DFT results

* ordered Ga₀.₂₅Al₁.₇₅O₃ (10-11) surface [R-3], outermost layer 4 O, subsurface 4 Al: r2SCAN meta-GGA offset of occupied surface levels above the VB edge 0.72 eV, lowest empty surface level below the bottom of the conduction band 0.89 eV, mean in-plane tensile surface stress 0.6 N/m
* cesium perrhenate (011) surface [Pnma], outermost layer Cs, subsurface O: r2SCAN meta-GGA offset of occupied surface levels above the VB edge 0.13 eV, mean in-plane tensile surface stress 0.0 N/m